First-principles data

- amorphous HfO2 with 6.7 OH per nm², reaction [C5H7O2]* + HfI4 → I* + [C5H7O2]HfI3* at a full inhibitor layer of acetylacetone (enol) (bound by Hacac + OH* → C5H7O2* + H2O; 3.3 per nm²), less one molecule per cell,, 1.19 nm² cell, gas at 10 Pa: transition-state theory on r2SCAN+rVV10 (remark: not checked against measurements; from a constrained structure, not a true saddle; one patch of a glass that a learned potential made; the constraint may raise the top; with estimated vibrations) lg(A/s⁻¹) for the forward reaction of the adsorbed reactant, T = 250 °C 13.1, decadic logarithm of the rate coefficient in s⁻¹ for reaction out of the adsorbed state at 250 °C -7.5
- (31-41) twin boundary of TiB2 with the AlB2 structure: DFT-r2SCAN min. B-B interatomic distance, d_min 1.69 Å, min. B-Ti interatomic distance, d_min 2.17 Å, min. Ti-Ti interatomic distance, d_min 2.35 Å
- gas-phase dissociative ionization e⁻ + Zn(dmae)2 → Zn(dmae)⁺ + dmae + 2 e⁻, dmae: 2-dimethylaminoethoxo: PBE0-D3(BJ)//ωB97X-D3(BJ) (remark: not checked against measurements) 0 K thermochemical threshold energy 10.56 eV
- Hf(OEt)4 adsorbed on bare Cu(111), coverage 0.67 × 10¹⁴ cm⁻², molecular state: vdW-DF2 (remark: the same calculation in r2SCAN+rVV10 missed its lab check; counts from the monomer, though the vapour can be largely dimers) Ead (negative values indicate attraction to the surface) -0.80 eV
- ordered Hf0.5Zr0.5O2 (Pc), gallium at the hafnium position (GaHf), chemically ordered alloy, most stable configuration at every charge state: DFT-r2SCAN (remark: not checked against measurements) lowest principal elastic dipole moment at charge -1 and EF = Ev (positive sign: defect expands the lattice) -3.0 eV, middle eigenvalue of the elastic dipole tensor, charge state -1, EF at the valence band maximum (positive for lattice expansion) -2.0 eV, maximum eigenvalue of the elastic dipole tensor Pij for q = -1 and EF = E_VBM (positive = expansive) 4.4 eV
- amorphous In-Ga-Zn oxide (In:Ga:Zn = 2:2:1), O atom (bonded to 1 In, 1 Ga and 1 Zn at 1.88 to 2.06 Å), defect-free, quenched sample 4: DFT-r2SCAN (remark: such values missed their lab check; a learned potential made the glass) nuclear quadrupole coupling constant C_Q of ¹⁷O 4.81 MHz, quadrupolar asymmetry 0.55
- Si(110), with one H on each top Si atom, after adsorbing 4.8 HCl per nm², removal of one surface atom as SiHCl2(g), 1.25 nm² cell: r2SCAN+rVV10 (remark: not checked against measurements; a rebuilt layer, which a real surface needn't reach; an upper bound) lowest-energy removal cost among the sites examined, any ligands taken off the surface 2.90 eV
- gas-phase reaction ZrCl3(NiPr2) → ZrCl3(NHiPr) + propene: CCSD(T)//PBE0-D3(BJ) (remark: not checked against measurements) one-step enthalpic barrier at 298 K 278.1 kJ mol⁻¹
- the reaction Al(N(CH3)2)3* + TiCl4* → Al(N(CH3)2)3Cl* + TiCl3* on Al-terminated Al3Ti(110): harmonic transition-state theory on RPBE//rev-vdW-DF2 log10 of the forward rate constant in s⁻¹ at 200 °C, per site at unit coverages 0.0, log10 of the forward rate constant in s⁻¹ at 300 °C, per site at unit coverages 2.4, log10 of the forward rate constant in s⁻¹ at 400 °C, per site at unit coverages 4.0, log10(k_rev/s⁻¹) at 300 °C, per site at unit coverages 8.3
- HfCp2Me2 adsorbed on amorphous Si3N4 with 4.3 NH2 and 4.3 NH per nm², coverage 0.86 × 10¹⁴ cm⁻², molecular state: rev-vdW-DF2//r2SCAN+rVV10 (remark: not checked against measurements; one small patch, and a learned potential made the glass; the surface is metastable, as it has a lower form) Ead (negative values indicate attraction to the surface) -0.73 eV
- amorphous gallium-zinc oxide (2:1 Ga:Zn), O atom (bonded to 3 Ga at 1.89 to 1.96 Å), non-defective cell, melt-quench realization 2: r2SCAN with semicore states (remark: such values missed their lab check; a learned potential made the glass) nuclear quadrupole coupling constant C_Q of ¹⁷O 4.36 MHz
- the reaction CH3NCH2* → CH3NCH* + H* on Co/Si-terminated CoSi(100): rev-vdW-DF2 (remark: this method missed its lab check) activation energy from the adsorbed reactant 0.63 eV, transition-state energy referenced to the vapour-phase reactant -1.26 eV